Simulation summary

## Co2RuSi6 (No. 164)
PET-OMat-S (machine-learned potential) results
bulk modulus B_0: 153 GPa

## Ge2Sb2Se2Te3 (Cm), +1.5% biaxial strain in the (001) plane
LDA results
atomic volume: 28.9 A^3/atom

## ordered Si0.5Ge0.5 (No. 194)
r2SCAN results
mean density of states in a window of roughly ±0.2 eV centred on E_F: 0.337 states/eV per atom
average Fermi velocity: 11.83 10⁵ m/s
total-energy difference E − E_P3m1: 447.9 meV per atom

## Mn2Ta2O7 (No. 227), antiferromagnetic order between adjacent (001) planes
PBEsol results
max. atomic spin moment m_s: 4.644 μ_B
energy difference ΔE with respect to the ferromagnetically initialised state: -22.09 meV per Mn atom

## Y3Mn2Bi3O14 (No. 166)
PBE+U results
net magnetization: 0.00 μB/atom

## ordered In0.75Ga0.25Te0.5Se0.5 (No. 156), (0001) in-plane biaxial strain of +2.4%
LDA results
atomic volume: 31.1 A^3/atom

## C3Si (No. 156), [0001]–[1-100] shear strain: +2.4%
PBEsol results
static dielectric constant: 8.9

## L12 MnNi3 (Pm-3m)
PBEsol results
mean density of states in a window of roughly ±0.2 eV centred on E_F: 1.137 states/eV per atom
spin polarization near the Fermi level: 14.07 %
max. atomic spin moment m_s: 2.965 μ_B
measured: ordered moment = 3.18 μB (for Mn, ordered alloy, average Mn moment)

## InGa2AlSb4 (Pm)
PBE results
average Sb-site bond length (4 nearest neighbors): 2.741 Å

## NaLaZr2O6 (Imm2), +3.6% shear strain between [010] and [001]
PBE results
theoretical direct band gap: 3.775 eV

## ordered AuGa0.5Al0.5S2 (No. 82), at a pressure of 4.5 GPa
PBE results
theoretical bandgap energy: 0.49 eV

## perovskite BaZrS3, (100) in-plane biaxial strain of +3%
PBEsol results
atomic volume: 24.2 A^3/atom